DFT results

According to r²SCAN, MoClF2 (space group Imma, #74) has a largest atomic magnetic moment of 1.64 Bohr magnetons, a spontaneous magnetization of 0.00 T and an E(lowest non-FM order) − E(FM) of -58 meV per magnetic atom. At the r²SCAN level, Sr2ReTcO6 (space group R-3, #148) shows a largest atomic magnetic moment of 1.42 Bohr magnetons and a spontaneous magnetization of 0.00 T.